{"compound": "orthorhombic calcium manganite (CaMnO3)", "space_group": "Pnma", "system": "ferromagnetic (110) sheets with alternating magnetization", "method": "DFT (r2SCAN)", "volume per atom [Å3/atom]": 10.3}